compound, case, functional, remark, result
gas-phase dissociative electron attachment e⁻ + MoCpH → MoH + Cp⁻, -, ωB97M-V//ωB97X-D3(BJ), not checked against measurements; a ground state's spin is unsure, thermodynamic energy threshold E_thr at 0 K 1.35 eV
"TiN(111), with a full layer of NH in the places of the next N", "reaction N-H* + HfCl4 → N-HfCl3* + HCl (first ligand exchange), 0.93 nm² supercell", r2SCAN+rVV10, -, "zero-point energy correction to the activation energy from the adsorbed state -0.15 eV; ZPE correction to the transition state energy, referenced to the separated reactants -0.12 eV; ZPE shift of the initial-state adsorption energy (before reaction) 0.03 eV; zero-point vibrational energy (ZPVE) correction to the reaction energy between separated reactants and separated products -0.10 eV"